Compound, Symmetry, System, Theory, Remark, Result, observed
RuPt, P4/mmm, +0.8% biaxial strain in the (001) plane, PBEsol, -, average volume per atom 14.2 A^3/atom, -
zinc-blende tungsten carbide, -, -, revPBE, doubtful: it includes the strain energy of another functional's geometry, energy relative to the WC-type phase 660.8 meV/atom, -
GeBi4Te7, P-3m1, under 2 GPa, r2SCAN, -, harmonic mean of the directional hole effective masses 0.047 mₑ, -
RuIrNi, P3m1, -, PBE, -, direction-averaged resistivity scaling figure of merit (ρ0λ) 4.855 10⁻¹⁶ Ω m²; ρλ figure of merit for basal-plane transport 4.292 10⁻¹⁶ Ω m²; (ρλ)_c 6.581 10⁻¹⁶ Ω m², -
MgZnF4, I41/amd, -, PBE, doubtful, harmonic mean of the directional hole effective masses 2.381 mₑ, -
MgZnO2, P-4m2, "-3% (001) biaxial strain, out-of-plane dimension fixed", LDA, -, strain energy Es 22.30 meV/atom; ⟨σ∥⟩ (tension positive) -10.70 GPa, -
wurtzite CdS, P63mc, +1.2% biaxial strain in the (0001) plane, TPSS, -, calculated minimum vertical band gap 1.400 eV, unstrained CdS (P63mc): band gap = 2.5 eV (298 K)
NbAsP, Cm, -, PBEsol, -, "near-Fermi-level density of states (DOS, window half-width ≈ 0.4 eV) 0.154 states/eV per atom", -